Simulation summary

When Be on Zr's site in monoclinic ZrO2 (space group P21/c) (charge -1, spin 1/2, about C1 symmetry, nucleus: O with 3 Zr at 2.10 to 2.20 Å and 1 O at 2.19 Å, 2.19 Å from the atom with the most spin) is calculated with HSE06 (remark: this charge is never the stable one), the local p-channel spin population (PAW-sphere projection) is 0.279 electrons.
When a Ca substitutional on Al (Ca$_{\mathrm{Al}}$) in sapphire (Al$_2$O$_3$) (charge 0, spin 1/2, about C1 symmetry, nucleus: O with 4 Al at 1.87 to 2.15 Å and 1 O at 2.12 Å, 2.12 Å from the atom with the most spin) is calculated with HSE06, the local p-channel spin population (PAW-sphere projection) is 0.392 electrons.
We ran HSE06 on a Sn–Zr defect pair (Sn$_{\mathrm{Si}}$–Zr$_{\mathrm{Si}}$) in α-quartz SiO$_2$ (space group P3$_2$21) (charge +1, spin 1/2, about C1 symmetry, nucleus: O with 1 Si at 1.61 Å and 1 Zr at 1.89 Å, 2.55 Å from the atom with the most spin) and found that its local p-channel spin population (PAW-sphere projection) is 0.029 electrons.
We ran HSE06 on a Cu substitutional on Ge (Cu$_{\mathrm{Ge}}$) in rutile GeO$_2$ (charge +1, spin 2, about C2v symmetry, nucleus: O with 3 Ge at 1.87 to 1.90 Å, 4.34 Å from the atom with the most spin, mean of 2 alike) and found that its local p-channel spin population (PAW-sphere projection) is 0.015 electrons.